Calculated properties

ωB97M-V//r2SCAN+rVV10 predicts that the etch step (*Si)2(*SiH)SiH + H2O(g) + H2O(g) → (*Si)2SiH(OH) + *SiH2 + H2O(g) (H2O breaking the Si-Si dimer bond, with a second H2O as the proton's relay) on Si(100)-(2×1), with one H on each dimer atom (1.18 nm² cell) (remark: r2SCAN+rVV10 missed its lab check on barriers) has an intrinsic activation energy (relative to the adsorbed reactant) of 1.41 eV and an overall barrier height with desorption, max(Ej − Ei) for state j after state i of 1.41 eV. rev-vdW-DF2//r2SCAN+rVV10 gives the etch step (*N)3Si(OH) + H2O(g) + H2O(g) → (*N)2Si(OH)2 + *NH + H2O(g) (H2O breaking the Si-N back bond, with a second H2O as the proton's relay) on amorphous Si₃N₄ slab bearing 4.3 NH₂ and 4.3 NH per square nanometer of surface (Si site, starting coordination 1 O (1.65 Å) + 3 N (1.73, 1.78, 1.79 Å), rupture of the 1.78 Å bond, lateral cell area 1.16 nm²) (remark: r2SCAN+rVV10 missed its lab check on barriers; a higher saddle may lie on the way; its edge-sharing tetrahedra may be unusually reactive; one patch of a glass that a learned potential made; one site of one small amorphous model; the surface is metastable, as it has a lower form) an energy barrier from the adsorbed reactants to the transition state of 1.59 eV, an ETS (relative to separated reactants) of 0.21 eV and a ΔE‡_rev (adsorbed products → TS) of 0.71 eV. HSE06-D3(BJ)//r2SCAN+rVV10 predicts that the reaction O-Ga(NMe2)2* + H2O → O-Ga(NMe2)(OH)* + HNMe2 (co-reactant's ligand exchange; following O-H* + Ga(NMe2)3 → O-Ga(NMe2)2* + HNMe2; the grafted Ga is bonded to one O and one OH of the surface) on hydroxylated wurtzite ZnO(0001) with 5.6 bridging OH/nm² (1.08 nm² surface cell) (remark: r2SCAN+rVV10 missed its lab check on barriers; a higher saddle may lie on the way; a lower path may exist; the barrier may be largely the molecule's release from another site; the polar slab has an unscreened field) has an activation barrier from the adsorbed state of 1.32 eV, a TS energy vs. separated reactants of 0.03 eV and a ΔE‡_rev (adsorbed products) of 0.59 eV. RPBE//r2SCAN+rVV10 gives the reaction O-Hf(NEtMe)3* + O3 → O-Hf(NEtMe)2(NMeCHMe-OOOH)* (oxidant's insertion; following O-H* + Hf(NEtMe)4 → O-Hf(NEtMe)3* + HNEtMe; the grafted Hf is bonded to one O and one OH of the surface) on α-cristobalite SiO₂(101) surface with a single-silanol density of 4.9 nm⁻² (1.63 nm² surface cell) (remark: not checked against measurements; a higher saddle may lie on the way; a spin crossing wasn't calculated; an electron probably moves on adsorption; its electronic state is in doubt; one determinant describes ozone poorly; the surface has already gained unpaired spins) an Ea,fwd, largest local-minimum-to-saddle rise of 0.28 eV.